First-principles data

PET-OMat-S (machine-learned potential) gives Ba2Cu2CoO2Se2 (I4/mmm, No. 139) (remark: without LO-TO splitting) a highest-frequency Γ mode without LO–TO splitting of 387 cm-1. GGA-PBEsol predicts that Sn2Ge2STe3 (R3m) (-1.5% biaxial strain in the (0001) plane) has a strain energy of 3.263 meV atom⁻¹ and a mean in-plane normal stress in the tension-positive convention of -1.316 GPa. r²SCAN predicts that Cs2TiIBr4Cl (I4mm, No. 107) has a low-frequency dielectric constant of 7.7. GGA-PBEsol predicts that AgZnPO4 (I-4) (+1.6% biaxial strain in the (001) plane) (remark: without LO-TO splitting) has a highest-frequency Γ mode without LO–TO splitting of 987 cm-1.